First-principles data

Formula & Case & Functional & Mean bond length from Cr to the ligand's phenolic O [Å] & Mean bond length from Cr to the ligand's phenolic OH [Å] & Average Cr–O distance to the coordinated water molecules [Å] & Hydrogen-bond number NHB (donor: solute, acceptor: outer waters) & Number of HOH···solute hydrogen bonds from the outer waters \\
\hline
[Cr(C₆H₅O₂)(H₂O)₄]²⁺ in aqueous solution & octahedral, quartet, ligand bound by 1 phenolic O and 1 phenolic OH, protonated at coordinated phenolic O; ligand, in any protonation state: catecholate & B3LYP-D4/C-PCM with 12 explicit outer waters & 1.957 & 2.006 & 2.006 & 9 & 3 \\